First-principles data

Within r²SCAN+rVV10, Ta/N co-substituted polar orthorhombic ZrO$_2$, Ta at 6.25% of the cation sublattice and N at 3.12% of the anion sublattice (fully relaxed, one Zr$_{30}$Ta$_2$O$_{62}$N$_2$ SQS, uniform shift-across (SA) switching path through Pbcm, O passing through the cation planes) is found to have a volume per cation site (at the transition state) of 33.03 Å³ and a theoretical band gap (at the transition state) of 3.89 eV.
Within LAK on r²SCAN geometries, a Ga atom (neighbours O at 1.84, 1.86, 1.86, 1.94 and 2.10 Å; nearest metal Ga at 2.87 Å; 4.7 Å from the defect) at an O vacancy with one H 2.9 Å away (charge 0; as H on metal; the missing O was bonded to 3 Ga; the metals nearest to the vacant site are Ga at 1.4 Å, Ga at 1.8 Å, Ga at 2.6 Å, Ga at 3.4 Å and Ga at 3.5 Å) in amorphous Ga2O3 (remark: a learned potential made the glass; this form is never the stable one in HSE06) is found to have a net s spin on the atom (in its PAW sphere) of 0.003 electrons, a net p spin on the atom (in its PAW sphere) of 0.004 electrons and a net d spin on the atom (in its PAW sphere) of 0.001 electrons.
Within HSE06, vanadium at the Cu position in cuprite Cu$_2$O (chemical potentials referenced to the elemental phases) (remark: a hybrid suits this metal reservoir poorly; not checked against measurements) is found to have a formation energy with Fermi level in mid gap of -0.75 eV, a most stable charge with Fermi level in mid gap of 1 e, a formation energy with Fermi level at valence band top (charge +1) of -1.77 eV and a formation energy with Fermi level at valence band top (charge 0) of -0.68 eV.
Within r²SCAN molecular dynamics, the recoil ejection of HCl from the surface of surface of amorphous HfO$_2$, initially bare, with 10.0 HCl per nm² added (single trajectory, 0.4014 eV kick to the whole HCl along the outward normal, not covalently bound, Cl 1.31 Å below the topmost atom, 1.19 nm² surface cell at 0 K) (remark: may be off, as the trajectory didn't conserve energy well; a learned potential made the glass) is found to have a kinetic energy of the HCl along the normal (at 355.3 fs) of 0.09 eV and a kinetic energy of the HCl along the normal (at 434.8 fs) of 0.06 eV.
An O atom (bonded to C, and to 2 La of the surface) of intact adsorbed HCOOH on bare h-La$_2$O$_3$(0001) (surface coverage 0.83 nm⁻²) was studied in r²SCAN+rVV10 (remark: at best metastable, as a reacted form is lower; a bond of the surface opens), where its bond length O-C equals 1.34 Å, its shortest bond length O-La (to the surface) equals 2.48 Å, its longest bond length O-La (to the surface) equals 2.54 Å and its height above the adsorbate-free surface's top heavy atom equals 0.9 Å.
Within optB88-vdW//rev-vdW-DF2, the elementary step CH$_3$CH$_2$OH* → CH$_3$CHOH* + H* on CH$_2$CHCH$_2$-covered Mo(110) with 2.7 preadsorbed CH$_2$CHCH$_2$ per nm² (in-plane cell area 1.12 nm²) (remark: the same calculation in rev-vdW-DF2 missed its lab check on clean surfaces' barriers; any barrier to entering the layer is left out) is found to have an energy of the transition state relative to the gas-phase reactant of 0.00 eV.
The Si–Be complex (Si$_{\mathrm{Al}}$–Be$_{\mathrm{Al}}$) in wurtzite AlN [P6$_3$mc, hexagonal] (charge 0, atom: Si with 4 N at 1.74 to 1.80 Å, part of the defect) was studied in HSE06 ΔSCF on r²SCAN geometries (remark: such values missed their lab check; the frozen core may make Si's shifts 10 to 20% too large), where its core-level Si 2p binding-energy shift (relative to Si on Al's site at charge +1) equals -0.68 eV.
An interstitial Co atom in Si-I (q = 0, S = 1/2, approximately D$_{3d}$ symmetry) was studied in r²SCAN on HSE06 geometries (remark: not HSE06's ground state), where its net spin on all the Co atoms equals 1.16 electrons and its net spin on all the Si atoms equals -0.16 electrons.
The O–Hf complex (O$_{\mathrm{i}}$–Hf$_{\mathrm{Si}}$) in beta-Si$_3$N$_4$ (total magnetic moment 1 μB for q = -1 and 0 μB for q = -2, metastable configuration at q = -2) was studied in r2SCAN (remark: one charge is never the lowest (negative U); such energies were too low in their lab check), where its vertical emission energy if radiative (electron capture at charge -1) equals 1.81 eV, its vertical photoionization energy (electron release from charge -2) equals 4.21 eV, its vertical emission energy if radiative (hole capture at charge -2) equals 0.78 eV and its vertical photoionization energy (hole release from charge -1) equals 3.18 eV.
The Li–F complex (Li$_{\mathrm{Be}}$–F$_{\mathrm{O}}$) in wurtzite BeO (lowest-energy structure taken separately for each charge) was studied in HSE06 (remark: the pair may not be bound; not checked against measurements), where its lowest principal value of the elastic dipole (positive if it expands the crystal) (charge -2, Fermi level at the valence band top) equals 14.9 eV, its middle principal value of the elastic dipole (positive if it expands the crystal) (charge -2, Fermi level at the valence band top) equals 18.8 eV and its highest principal value of the elastic dipole (positive if it expands the crystal) (charge -2, Fermi level at the valence band top) equals 29.8 eV.
Within TASK, an extra oxygen atom in an interstitial position near the boundary between Al$_2$O$_3$ (amorphous) and MoS$_2$ (monolayer) (2.1 Å into amorphous Al$_2$O$_3$ from interface 1, bonded to 1 Al + 1 O at charge +2 and to 2 Al + 1 H at charge -2) (remark: one site in one model; the defect moves or rebonds away from this site; the same calculation in HSE06 missed its lab check) is found to have an effective correlation energy U (charge -1) of -1.07 eV.
Within r2SCAN, P diffusing along the (11$\bar{2}$4)[1$\bar{1}$00] STGB of hcp Ru (remark: this method missed its lab check) is found to have a migration barrier of the pair of substitutional P and a vacancy on Ru sites (along [1-100]) of 1.90 eV, a migration barrier of the pair of substitutional P and a vacancy on Ru sites (along [22-4-3]) of 1.43 eV, a migration barrier of the P interstitial or interstitialcy (along [1-100]) of 2.51 eV and a migration barrier of the P interstitial or interstitialcy (along [22-4-3]) of 2.26 eV.
Sn at the Ti position in anatase TiO$_2$ [I4$_1$/amd, tetragonal] (net spin moment: 1 μB for charge +1, 0 μB for charge 0) was studied in HISS (remark: the host also self-traps holes; such values missed their lab check), where its vertical photoionization energy (hole release from charge +1) equals 2.67 eV.
Within LAK on r²SCAN geometries, an In atom (neighbours O at 2.09, 2.12, 2.12, 2.20, 2.22 and 2.62 Å; nearest metal Ga at 2.93 Å; 3.94 Å from the defect) at an O vacancy with one H 3.3 Å away (charge 0; as H on metal; the missing O was bonded to 3 Ga; the metals nearest to the vacant site are Ga at 1.4 Å, Ga at 1.8 Å, Ga at 2.2 Å, Ga at 3.2 Å and Ga at 3.6 Å) in amorphous In-Ga oxide (In:Ga = 1:5) (remark: a learned potential made the glass; this form is never the stable one in HSE06) is found to have a net s spin on the atom (in its PAW sphere) of 0.001 electrons, a net p spin on the atom (in its PAW sphere) of 0.000 electrons and a net d spin on the atom (in its PAW sphere) of 0.000 electrons.
Within HSE06 ΔSCF, an N atom (bonded to 2 H at 1.01 to 1.04 Å and 2 Si at 1.77 to 1.93 Å; 4.1 Å from the defect's centre; 1.4 Å into the amorphous Si3N4 from the interface at the N face (000-1) of Al0.25Ga0.75N) at an N vacancy (charge +3; 3.7 Å into the amorphous Si3N4 from the interface at the N face (000-1) of Al0.25Ga0.75N) in a stack of Si$_3$N$_4$/Al$_{0.25}$Ga$_{0.75}$N structure with polar interfaces (remark: atoms' shifts narrowly missed their lab check; one small model of the interface; includes a wider rearrangement of the stack; atoms move off their sites; a bond of the stack has broken; includes this model's interface dipole) is found to have a core-level N 1s binding-energy shift (relative to the mean line inside the Al0.25Ga0.75N without the defect) of 3.57 eV.
a single Nb adatom at a close-packed step of Cu(100) was studied in transition-state theory on PBEsol with r²SCAN+rVV10's prefactor (remark: the same calculation in r2SCAN+rVV10 missed its lab check on barriers; the adatom is metastable, as it's lower once it enters or rearranges the surface; functionals disagree on its spin), where its rate per path of descending the step by a hop (25 °C) equals 3.9e-11 s⁻¹, its rate per path of descending the step by a hop (100 °C) equals 1.6e-06 s⁻¹, its rate per path of descending the step by a hop (250 °C) equals 0.30 s⁻¹ and its rate per path of descending the step by a hop (400 °C) equals 250 s⁻¹.